- Mg2ZnTe3 (space group Cmc21): r2SCAN net magnetic moment μ 0.00 Bohr magnetons per atom
- Zr2AsS (space group R3m), (01-15) surface: r2SCAN E_surf 0.76 J/m2
- PbCuAsO4 (space group P-1): r2SCAN+U+rVV10 cell volume per atom 14.7 Å³/atom
- Ba3LaO4 (space group C2/m): r2SCAN line resistivity at 8 nm linewidth and 300 K (square cross-section, r2SCAN with any spin-orbit coupling correction) 58.9 μΩ·cm, electron Drude lifetime τD at T = 300 K from r2SCAN, with spin–orbit correction if any 11.9 fs, Ziman resistivity ρe-ph at T = 77 K (r²SCAN plus SOC correction, if any) 4.10 μΩ·cm, plasma frequency (r2SCAN, with any SOC correction) 3.52 eV, temperature coefficient of the phonon-limited resistivity at 300 K (r2SCAN, with any spin-orbit correction) 0.385 % per K, resistivity anisotropy ρ_max/ρ_min 1.20
- ZrHfO4 (space group P-1, triclinic): harmonic phonons in HSE06 (as a correction to r2SCAN's) per-axis RMS thermal displacement of Zr atoms at 298 K from HSE06 0.053 Å, Zr phonon band center from HSE06 240 1/cm
- Rh2CdS4 (space group Fd-3m, cubic): r2SCAN net magnetic moment μ 0.00 Bohr magnetons per atom
- SrNb2O6 (space group P21/c): r2SCAN shear modulus 62 GPa, Young's modulus of elasticity 159 GPa
- Sc2GeTe4 (space group C2/m, monoclinic): r2SCANh cell volume per atom 30.0 Å³/atom
- BaCa2MgSi2O8 (space group P-3): HSE06, with r2SCAN's spin-orbit correction theoretical energy gap of the photodiode's absorbing layer 7.01 eV
- PaTlO3 (space group Pm-3m, cubic): r2SCAN ΔEf -2.95 eV per atom
- BaGe2O5 (space group Cmce): r2SCAN lattice contribution to the thermal conductivity at 300 K, maximized over direction (Boltzmann equation, r2SCAN functional) 6.70 W/(m K)
- Ga7AlAs8 (space group F-43m): HSE06 ΔEf -0.47 eV per atom
- CdMgGe2P4 (space group I-4, tetragonal): r2SCANh theoretical direct band gap 2.24 eV, theoretical band gap in the presence of spin-orbit coupling 2.23 eV, theoretical density 3.81 g/cc, E_compound − E_competing phases -1 meV per atom
- Ga2Ge2O7 (space group P21/c, monoclinic): r2SCAN cell volume per atom 12.0 Å³/atom
- Ta6Cu8Be15 (space group Fm-3m): r2SCAN net magnetic moment μ 0.00 Bohr magnetons per atom
- WC-type HfS (space group P-6m2): r2SCAN (remark: only rough, in a semimetal) principal plasma energy ratio ħω_p,mid/ħω_p,max 0.77
- ZnCdTe2 (space group I-42d, tetragonal): HSE06 theoretical direct band gap 1.79 eV, theoretical band gap in the presence of spin-orbit coupling 1.49 eV
- Ga2GeSe (space group I-42d, tetragonal), temperature: 600, bands: hse06, doping: 20: Boltzmann transport at a constant relaxation time (r2SCAN's bands fitted to HSE06's, with spin-orbit coupling) constant-relaxation-time thermoelectric power for 10²⁰ electrons/cm³ at 600 K -133 μV K⁻¹, n-type conductivity mass at 600 K and a doping level of 10²⁰ cm⁻³ 0.18 m0, Fermi surface complexity factor at 600 K for an electron concentration of 10²⁰ cm⁻³ 5.4, maximum n-type power factor at 600 K (τ = 10 fs) 37.2 μW/(cm K²), n-type PF_max (best axis, 600 K, τ = 10 fs) 39.5 μW/(cm K²), ratio of the maximum n-type power factor along the best axis to the worst-axis power factor at the same carrier concentration and 600 K 1.1
- Sr2AuIn3 (space group Cm): r2SCAN root mean square Fermi velocity 5.09 10⁵ m/s, a-axis plasma energy ħω_p 3.12 eV, Drude plasma frequency for E ∥ b 4.05 eV, intraband plasma frequency for c-axis polarisation 2.93 eV
- W2SeS3 (space group P3m1, trigonal): vdW-DF-cx theoretical bandgap energy 0.90 eV
- Bi5AuBa8 (space group I-4, tetragonal), (001) face: r2SCAN+rVV10 E_surf 0.62 J/m2
- CdCu2SiSe2S2 (space group C2, monoclinic), (100) face: r2SCAN (remark: may be polar) E_surf 0.97 J/m2
- scheelite-type WBaO4: Boltzmann equation in r2SCAN+U κC/(κP + κC) at T = 300 K (r2SCAN+U phonon BTE) 8.47 %, lattice thermal conductivity anisotropy κ_max/κ_min at 300 K (r2SCAN+U, BTE) 1.18, minimum over directions of the lattice thermal conductivity κl at 300 K from Boltzmann transport using r2SCAN with a Hubbard U correction 2.26 W/(m K), average phonon linewidth-to-frequency ratio at 300 K from the Boltzmann transport equation with r2SCAN+U 2.42 %, directionally averaged κL at 300 K (BTE, r2SCAN+U) 2.53 W/(m K); vs lab value: thermal conductivity = 3 W/(m K) (tetragonal)
- BiGa4Sb3 (space group P-43m, cubic): r2SCAN+rVV10 net magnetic moment μ 0.00 Bohr magnetons per atom